Computed values

Sc3Ru2 intermetallic (space group P4/mmm) by r²SCAN => first-neighbor distance r(Sc–Ru) 2.68 Å, first-neighbor distance r(Sc–Sc) 3.10 Å
BaMg2MnSe4 (barium magnesium manganese selenide) (space group Cmcm) by r²SCAN+rVV10 => G 21.1 GPa, Young's modulus E 55.9 GPa, Poisson coefficient 0.32, density 4.74 g cm⁻³, bulk modulus −V(∂P/∂V) 51.9 GPa, elastic anisotropy (universal index) 2.2